DFT results

| compound | system | theory | remark | result |
|---|---|---|---|---|
| freestanding ZrO2 membrane with (100) faces and 5 cation layers, derived from the cubic Fm-3m polymorph | adsorbates: none, symmetry: constrained | LDA on r2SCAN+rVV10 geometries | not checked against measurements; keeps its phase only while its symmetry is held | specific surface energy (mean of both faces) 2.07 J/m2; energy measured from that of the bulk P21/c monoclinic structure 761.5 meV per cation; unsigned vacuum potential jump ΔV_vac between opposite faces 0.00 eV |
| unsupported 8-cation-layer HfO2 (100) slab cleaved from the tetragonal P42/nmc phase | Miller indices referred to a 3.6 × 3.6 × 5.2 Å cell, NH substituted for O, 3 per 37 Å² surface cell on each side | r2SCAN on r2SCAN+rVV10 geometries | not checked against measurements; it may have no barrier to the lower form; only metastable | specific surface energy (mean of both faces, relative to the crystal and free NH3 and H2O at 0 K) 2.87 J/m2; relative energy (references: monoclinic P21/c bulk, free NH3 and free H2O, 0 K) 971.4 meV per cation |
| free-standing Hf0.5Zr0.5O2 slab (parent phase: antipolar orthorhombic Pbca, orientation: (001), cation layers: 8) | clean slab, Hf and Zr on alternating planes, indexed to a 10.0 × 5.2 × 5.1 Å bulk cell | r2SCAN on r2SCAN+rVV10 geometries | not checked against measurements | specific surface energy (mean of both faces) 1.88 J/m2; energy measured from that of the bulk P21/c monoclinic structure 426.2 meV per cation; energy of the parent bulk crystal relative to the bulk monoclinic (P21/c) phase 41.3 meV per cation; unsigned vacuum potential jump ΔV_vac between opposite faces 0.00 eV |